When a scandium vacancy in C-type Sc2O3 (on the Sc site with 6 O neighbours at a mean 2.12 Å, net spin 1 μB at charge 0 and 0 μB at charge -1) is calculated with HISS (remark: one charge is never the lowest (negative U); this method missed its lab check), the transition level ε(0/-) measured from the VBM is 2.52 eV and the transition level ε(0/-) measured down from the CBM is 4.14 eV.
We ran HSE06 ΔSCF on r2SCAN+rVV10 geometries on an N atom (bonded to 2 C and Si, and to Ga of the surface) of intact adsorbed SiMe3(NMe2) on pristine (010) facet of β-phase Ga2O3 (coverage 0.73 per nm²) (remark: its lab check passed, but had no case like this; the surface is metastable, as it has a lower form) and found that its N 1s core-level binding energy (CLBE, from the surface's pre-adsorption vacuum level, aligned to one measured peak) is 405.67 eV.
When the elementary step HI* + * → H* + I* on Mo(321) with 6.3 I/nm² pre-adsorbed (1.11 nm² cell) is calculated with RPBE//rev-vdW-DF2 (remark: an adsorbed state may be short-lived; the reactant is unbound in this method, so this means little), the Ea from the adsorbed reactant is 0.13 eV.
When Y diffusion in bulk hcp Ru is calculated with RPBE (remark: the same calculation in r2SCAN missed its lab check), the Em of the substitutional Y–Ru vacancy pair is 2.15 eV.
We ran DD-r2SCAN on an interstitial tantalum atom in m-HfO2 (in its lowest form at each charge) (remark: not checked against measurements) and found that its transition level ε(+/0) measured from the VBM is 5.10 eV, its rate of change with pressure of ET − EV for the (+1/0) level is 1 meV/GPa and its ∂(E_CBM − ε(+1/0))/∂P is 7 meV/GPa.
We ran PBEsol ΔSCF on r2SCAN+rVV10 geometries on an F atom (bonded to Mo; F-Mo 1.84 Å; one of 2 alike) of intact adsorbed MoF6 on hydroxylated anatase TiO2(001) surface (4.7 terminal OH/nm²) (coverage 0.78 per nm²) (remark: its lab check passed, but had no case like this; the real surface's full reconstruction is left out; at best metastable, as a reacted form is lower; less sure, as electrons probably drifted into a level that the hole pulls down) and found that its F 1s core-level binding energy (CLBE, from the surface's pre-adsorption vacuum level, aligned to one measured peak) is 690.40 eV.
We ran harmonic transition-state theory on RPBE//rev-vdW-DF2 on the reaction Al(N(CH3)2)3* → Al(N(CH3)2)2* + N(CH3)2* on Al-terminated θ-CuAl2(001) precovered with 3.8 N(CH3)2 per nm² (1.83 nm² cell) (remark: the surface itself rearranges; the layer rearranges into a higher form than its reference, and a lower one may exist; may be too fast, as any rise to the separated fragments isn't counted; the reactant is unbound in this method, so this means little) and found that its log10 of the forward rate constant in s⁻¹ at 200 °C is 0.9, its log10 of the forward rate constant in s⁻¹ at 300 °C is 3.0 and its log10 of the forward rate constant in s⁻¹ at 400 °C is 4.4.
We ran HSE06 on an arsenic–carbon defect pair (As_Ge–C_Ge) in diamond-cubic Ge (net spin 0 μB at charge +1 and 1 μB at charge 0) (remark: a lower electronic state was found; the pair isn't bound at some charges; such values missed their lab check) and found that its Franck–Condon energy EFC in final charge state +1, from the ground-state geometry of initial charge state 0 is 0.71 eV, its Huang–Rhys factor on the q = +1 potential energy surface, starting from the q = 0 structure is 27, its effective vibrational energy ħΩ of the charge +1 state along the +1/0 configuration coordinate is 27 meV and its effective vibrational energy ħΩ of the charge 0 state along the +1/0 configuration coordinate is 13 meV.
When the reaction of HF(aq) with the low-k SiOCH model cluster Si(CH3)(OH)2-CH3 that cleaves the Si–C bond (3 further explicit waters, etchant at 1 mol/L, dissociative path) is calculated with r2SCAN-D4/SMD//B3LYP-D4 (remark: this method missed its lab check; the change with temperature is unreliable), the log10 of the reaction rate per bond in 1/s from the Eyring equation at 80 °C with 1 M etchant is -10.2.
We ran vdW-DF2 on C2H6 adsorbed on the bare (0001) facet of Ti (coverage 0.84 per nm², intact) (remark: the same calculation in r2SCAN+rVV10 missed its lab check) and found that its adsorption energy, defined as E(adsorbate/surface) − E(surface) − E(free adsorbate) is -0.16 eV.
We ran HSE06 on an O atom (bonded to 1 Si at 1.64 Å and 2 Zr at 2.08 to 2.75 Å; 3.5 Å from the defect's centre; 0.9 Å into the amorphous SiO2 from the interface) at interstitial H (charge +1; 2.0 Å into the amorphous SiO2 from the interface) in a stack of bilayer of a-ZrO2 on top of a-SiO2 (remark: one small model of the interface) and found that its q_IAO(O) in the ground state is -0.91 e.
When an O atom (bonded to 3 In and 1 Zn; 3.65 Å from the defect) at an O vacancy with one H 4.1 Å away (charge -1; as H on metal; the missing O was bonded to 3 In and 1 Ga; the metals nearest to the vacant site are In at 1.6 Å, In at 1.7 Å, In at 2.5 Å, In at 3.3 Å and In at 3.4 Å) in amorphous InGaZnO_x (In/Ga/Zn molar ratio 4/1/1) is calculated with r²SCAN (remark: such values missed their lab check; a learned potential made the glass; it may ionize in a larger cell; metals trap two of the electrons, and in HSE06 such forms are almost never as stable as charge +1), the electric quadrupole coupling constant C_Q of the O-17 nucleus is 2.49 MHz and the quadrupolar asymmetry parameter ηQ is 0.35.